DFT results

[HSE06 hybrid DFT] H interstitial near the interface of a-SiO2 and the (010) face of β-phase Ga2O3, within amorphous SiO2, 3.4 Å off interface 1, attached to 1 O in charge state q = +1, to 1 Si in charge state q = -1 (remark: one site in one model; one charge is only metastable; its depth differs with its charge; this method missed its lab check): transition level above valence band of amorphous SiO2 (+1/-1) = 4.65 eV, transition level below conduction band of amorphous SiO2 (+1/-1) = 2.82 eV